First-principles data

low-cristobalite SiO$_{2}$(101) (single-silanol coverage: 4.9 nm⁻²), band of the O-H stretch of hydrogen-bonded OH bonded to Ge (mixed with the O-H stretch of hydrogen-bonded OH bonded to Si; the lower in wavenumber of 2 such; one mode per cell) at the reacting site before the step Ge-O-H* + HfCl4 → Ge-O-HfCl3* + HCl (earlier: GeCl4 binds at O-H and loses Cl as HCl, then H2O replaces the grafted group's Cl with OH, releasing HCl (three times)), slab model with a cell area of 1.6 nm²
functional: rev-vdW-DF2
remark: such values missed their lab check in r2SCAN+rVV10
harmonic wavenumber: 3201 cm-1

an N vacancy near the interface of Al2SiO5 on GaN(0001), 0.8 Å into the GaN from interface 2, the N face, (000-1), of GaN against Al2SiO5, at a site bonded to 3 Ga + 1 Si
functional: TASK
remark: one site in one model; not converged with the cell's size; the same calculation in HSE06 missed its lab check
effective correlation energy U (charge -2): 0.23 eV

the reaction CH3CH2OH* → CH2CH2OH* + H* on Ru(0001) precovered with 2.5 acac per nm², 1.59 nm² cell, acac: acetylacetonate
functional: RPBE//rev-vdW-DF2
remark: the clean surface's cell may differ in width
energy of the transition state less that on the clean surface, both relative to the gas: 0.43 eV

aminated monoclinic HfO$_{2}$(001) (bridging NH$_{2}$: 3.8 nm⁻², bridging OH: 3.8 nm⁻²), N atom (bonded to 2 C and Hf, and to Hf of the surface) of intact adsorbed Hf(NMe2)4, adsorbed at an areal density of 0.95/nm²
functional: HSE06 ΔSCF on r2SCAN+rVV10 geometries
remark: its lab check passed, but had no case like this; the surface is metastable, as it has a lower form; at best metastable, as a reacted form is lower
core-level N 1s binding energy (from the vacuum level of the adsorbate-free surface, calibrated to one measured line): 401.90 eV

rutile titanium(IV) oxide, sodium-on-titanium substitution
functional: r²SCAN
distance from the Na atom to its nearest neighbour, O (charge -1): 2.11 Å
displacement of the Na atom from the lattice site (charge -1): 0.21 Å

gaseous P(iPr)3, name: triisopropylphosphine
functional: PBE0-D3(BJ)//ωB97X-D3(BJ)
remark: not checked against measurements
adiabatic ionization energy: 7.03 eV

β-Si3N4(0001) with 6.0 Si-H and 6.0 NH per nm², etch step (*N)2(*NH)SiH + H2O(g) → (*N)2SiH(OH)···*NH2 (H2O adding across the Si-N back bond (to *NH)), 1.50 nm² cell
functional: HSE06-D3(BJ)//r2SCAN+rVV10
remark: r2SCAN+rVV10 missed its lab check on barriers
activation barrier (from the adsorbed state): 1.59 eV
transition-state energy (relative to the separated reactants): 1.21 eV
reverse barrier: 0.64 eV
overall barrier (largest rise from any state to a later one): 1.59 eV

rearranged form of bare C54-TiSi2(001), after adsorbing 11.5 F per nm², removal of one surface atom as SiF4(g), 1.57 nm² cell
functional: r2SCAN+rVV10
remark: not checked against measurements; a rebuilt layer, which a real surface needn't reach; an upper bound
removal energy (at the easiest site found, with any ligands taken from the surface): 0.66 eV

one fluorine atom introduced into the amorphous Cu$_{50}$Ta$_{50}$ structure, 1 cell, minimum-energy site, neighbor distances d(Ta) = 2.14, 2.15, 2.23, 2.26 Å, excl. ZPE
functional: r²SCAN
remark: not checked against measurements; a learned potential made the glass
solution energy at the most stable site (per atom, from F2 gas): -2.66 eV

GaN(10-10), with one OH on each top Ga and one H on each top N, recoil ejection of NH from the surface, kick along the outward normal to the group NH as a whole, which has 3 N-Ga bonds to the surface and whose N lies 2.22 Å below the highest atom, 0.99 nm² cell at 0 K, one trajectory after a recoil of 8.318 eV
functional: r2SCAN molecular dynamics
gain in potential energy (at 5.36 fs): 1.56 eV
gain in potential energy (at 11.88 fs): 4.74 eV
gain in potential energy (at 20.65 fs): 6.14 eV
gain in potential energy (at 36.99 fs): 6.73 eV
gain in potential energy (at 55.36 fs): 6.89 eV
gain in potential energy (at 80.17 fs): 7.35 eV

gallium monoarsenide, gallium–vacancy defect pair (Ga$_{As}$–Va$_{As}$), charge +2, spin 1/2, about Cs symmetry, nucleus: Ga with 4 Ga at 2.35 to 2.46 Å, part of the defect and with the most spin
functional: r2SCAN on HSE06 geometries
remark: probably depends on the cell's size; the isotropic part lacks core polarization; in a test radical the isotropic part was over 25% off the all-electron value
isotropic ⁶⁹Ga hyperfine coupling a: -122 MHz
axial ⁶⁹Ga hyperfine coupling b (A∥ = a + 2b): 75.0 MHz

bare Pt(111) surface, ordered monolayer of the phosphonic acid C12H27O3P (R-PO(OH)2 → RPO3H* + ½ H2, R = dodecyl)
functional: BEEF-vdW on rev-vdW-DF2 geometries
remark: not checked against measurements; a small difference, which magnifies errors
reaction energy per added molecule (on going from 3.75 to 4.28 per nm², negative if favourable): -0.1 eV

amorphous In-Ga-Zn-O (In:Ga:Zn = 5:1:6), Zn atom (bonded to 4 O; 2.41 Å from the defect) at interstitial H (charge -1; as a hydroxyl; nearest metals Zn at 2.4 Å, Zn at 2.4 Å, Zn at 2.4 Å, Ga at 2.6 Å and In at 2.7 Å)
functional: HSE06 on r2SCAN geometries
remark: such values missed their lab check; a learned potential made the glass; it may ionize in a larger cell; metals trap two of the electrons, and in HSE06 such forms are almost never as stable as charge +1; includes a lasting rearrangement of the glass
quadrupole coupling C_Q of ⁶⁷Zn: -17.6 MHz

BP on MoSSe (Se-Mo-S from the bottom) in AbA Ba stacking, site order bottom to top, uppercase = anion, coherently strained layers
functional: r2SCAN+rVV10
remark: not checked against measurements
valence band maximum relative to the vacuum above (at K): -5.359 eV
share of the valence band maximum on layer 1 from the bottom: 1 %
share of the valence band maximum on layer 2 from the bottom: 99 %
conduction band minimum relative to the vacuum above (at K): -4.360 eV
share of the conduction band minimum on layer 1 from the bottom: 100 %
share of the conduction band minimum on layer 2 from the bottom: 0.00 %

H interstitial in amorphous In-Ga-Zn-O (In:Ga:Zn = 4:1:1), Fermi level at the conduction band edge, relative to ½H$_{2}$
functional: HSE06 (relaxed in HSE06)
remark: a learned potential made the glass; the activation energy is too high, to judge by measurements
standard deviation over samples of the lowest formation energy plus long-range migration barrier (charge +1): 0.11 eV

YAG (yttrium aluminium garnet) (Ia$\bar{3}$d), nickel-on-yttrium substitution
functional: r²SCAN
remark: this charge state isn't settled
Bader charge of the Ni atom (defect charge +4): 1.56 e
Bader charge of the Ni atom (defect charge +2): 1.43 e
Bader charge of the Ni atom (defect charge +1): 1.42 e
Bader charge of the Ni atom (defect charge 0): 1.50 e

amorphous InZnO_x (In/Zn = 1/1), O atom (bonded to 2 In and 1 Zn; 3.62 Å from the defect) at an O vacancy holding one H (charge -1; as H on metal; the missing O was bonded to 3 In; nearest metals In at 2.1 Å, In at 2.2 Å, In at 2.3 Å, Zn at 3.1 Å and Zn at 3.2 Å)
functional: r²SCAN
remark: not checked against measurements; a learned potential made the glass; it may ionize in a larger cell; metals trap two of the electrons, and in HSE06 such forms are almost never as stable as charge +1; without the cell's charged background, about 0.2 eV higher per unit of positive charge; with the core hole its sign may differ
initial-state O 1s binding-energy shift (relative to its element's mean in the defect-free film): -0.29 eV
initial-state O 1s binding-energy shift (relative to the same atom without the defect): -0.36 eV

water-phase oxidation of Si-H in the SiGe model cluster SiH(GeH$_{3}$)$_{2}$-H by H$_{2}$O$_{2}$ with the F⁻ anion, 3 additional explicit water molecules, 1 M preassociated etchant, stepwise oxidation
functional: ωB97M-V/SMD//B3LYP-D4
remark: this method missed its lab check
Gibbs energy barrier at 25 °C (largest rise from the reactants or any minimum reached first): 132.0 kJ/mol
log10 of the Eyring rate per bond in s⁻¹ (25 °C, 1 mol/L of preassociated etchant): -10.3

stepped Rh(211) with one Rh atom at a depth of 0.7 Å replaced by Mg
functional: r2SCAN+rVV10 on rescaled rev-vdW-DF2 geometries
remark: the same calculation in rev-vdW-DF2 missed its lab check on pure metals; the slab may have a lower magnetic state
substitution energy (Mg taken from solid Mg, Rh returned to solid Rh): -1.62 eV
segregation energy (from the like site 4.5 Å deep, negative if this site is favored): -1.03 eV

inward migration of oxygen at the Al/Ir-terminated (110) surface of IrAl, O coverage 5.9 nm⁻² (3 per cell), least strongly bound atom, lowest-energy adsorption site → lowest-energy subsurface site (depth ≤ 2.15 Å), others stay on the surface
functional: BEEF-vdW on rescaled rev-vdW-DF2 geometries
remark: not checked against measurements; the saddle leads to a state with another adatom moved
overall barrier (without zero-point energy): 2.68 eV

gaseous Ni(Me-amd)2, name: bis(N,N'-dimethylacetamidinato)nickel
functional: ωB97M-V//ωB97X-D3(BJ)
Ni 3d share of the orbital emptied by vertical ionization: 68 %
N 2p share of the orbital emptied by vertical ionization: 27 %
root-mean-square radius of the orbital emptied by vertical ionization: 1.5 Å

decomposition of CH$_{3}$CH$_{2}$I* to CH$_{2}$CH$_{2}$I* + H* over Mo(110) in the presence of coadsorbed cyclopentadienyl (Cp) at 2.3 nm⁻², periodic surface cell of 1.75 square nanometres
functional: harmonic transition-state theory on optB88-vdW//rev-vdW-DF2
remark: the same calculation in rev-vdW-DF2 missed its lab check on clean surfaces' barriers; the saddle is mainly another motion than the bond's breaking; further bonds break past the saddle
log10 of the forward rate constant in s⁻¹ (200 °C): 12.1
log10 of the forward rate constant in s⁻¹ (300 °C): 12.1
log10 of the forward rate constant in s⁻¹ (400 °C): 12.1

Ni-segregated Rh(111)/wz-AlN(000$\bar{1}$) coincidence interface, N-terminated, most stable site, solute coverage 1 atom per 0.75 nm², 4:3 coincidence cell, 30° rotation, AlN strained -0.1% and -0.1%
functional: r²SCAN
remark: an idealized interface, with no sites tried inside the AlN
shortest Ni-Rh distance from the solute: 2.51 Å
shortest Ni-N distance from the solute: 2.80 Å
shortest Ni-Al distance from the solute: 3.21 Å
Bader charge of the Ni solute: 0.38 e
Hirshfeld magnetic moment of the Ni solute: 0.99 μB
Voronoi volume of the Ni solute: 13.5 Å³

aluminium nitride, hafnium–hafnium defect pair (Hf$_{Al}$–Hf$_{Al}$), charge 0, spin 1, about Cs symmetry, nucleus: Al with 4 N at 1.80 to 1.90 Å, 3.28 Å from the atom with the most spin
functional: HSE06
remark: the ground state is unsure; the isotropic part lacks core polarization
isotropic ²⁷Al hyperfine coupling a: 35.9 MHz
axial ²⁷Al hyperfine coupling b (A∥ = a + 2b): 2.03 MHz